DFT results

Task: estimate the r²SCAN+U result for triclinic Rb3Co2O5 (space group P1, triclinic) (remark: the magnetic order is undecided).
Answer: highest magnetic moment on any atom 2.87 μ_B, Js 0.05 T and ferromagnetic stabilization energy relative to the lowest competing magnetic order -276 meV per magnetic atom

Q: What does r²SCAN+U give for AgNiF3 (space group Cmcm)?
A: The highest magnetic moment on any atom is 1.74 μ_B, the Js is 0.00 T and the ferromagnetic stabilization energy relative to the lowest competing magnetic order is -14 meV per magnetic atom.

Q: What does r²SCAN+U+rVV10 give for orthorhombic AgFeOBr2 (space group Pca21, orthorhombic)?
A: The highest magnetic moment on any atom is 3.69 μ_B, the Js is 0.00 T, the spin polarization ratio at the Fermi energy (absolute value) is 0.0 % and the ferromagnetic stabilization energy relative to the lowest competing magnetic order is -170 meV per magnetic atom.

Q: What does r2SCAN give for cubic HfV2Sn (space group Fm-3m, cubic)?
A: The highest magnetic moment on any atom is 2.57 μ_B, the Js is 0.00 T and the ferromagnetic stabilization energy relative to the lowest competing magnetic order is -608 meV per magnetic atom.

Q: What does r2SCAN give for Cs3Gd2O5 (space group Pm)?
A: The highest magnetic moment on any atom is 6.87 μ_B, the Js is 0.00 T and the ferromagnetic stabilization energy relative to the lowest competing magnetic order is -4 meV per magnetic atom.

Task: estimate the r²SCAN+U result for monoclinic KVWF6 (space group Cm, monoclinic).
Answer: highest magnetic moment on any atom 2.27 μ_B, Js 0.00 T and ferromagnetic stabilization energy relative to the lowest competing magnetic order -53 meV per magnetic atom

Task: estimate the r2SCAN result for ScUO4 (space group C2/c).
Answer: highest magnetic moment on any atom 0.89 μ_B, Js 0.16 T and ferromagnetic stabilization energy relative to the lowest competing magnetic order 2.2 meV per magnetic atom

Q: What does r2SCAN give for rhombohedral Lu2Mg2Co15 (space group R-3m, rhombohedral)?
A: The highest magnetic moment on any atom is 1.85 μ_B, the Js is 1.12 T, the spin polarization ratio at the Fermi energy (absolute value) is 56 % and the ferromagnetic stabilization energy relative to the lowest competing magnetic order is 132 meV per magnetic atom.